DFT results

| crystal | symmetry | case | theory | remark | energy relative to the rock-salt phase [meV atom⁻¹] |
|---|---|---|---|---|---|
| CsCl-type SrO | - | - | r²SCAN+D3(BJ) | doubtful: it includes the strain energy of another functional's geometry | 362.8 |
| TiN | P63/mmc | - | DFT-HSE06 | doubtful: it includes the strain energy of another functional's geometry | 121.8 |
| B8 BaO | - | relaxed from P63/mmc | DFT (LDA) | - | -9.59 |
| RbI | F-43m | - | DFT (LDA) | - | 166.5 |
| zinc-blende CaO | - | - | DFT-HSE06 | doubtful: it includes the strain energy of another functional's geometry | 213.7 |
| zinc-blende SrTe | - | - | RPA@r²SCAN | - | 355.0 |
| zinc-blende MgO | - | - | BLYP | - | 44.20 |
| RbCl | R3m | - | RPA@r²SCAN | - | 25.11 |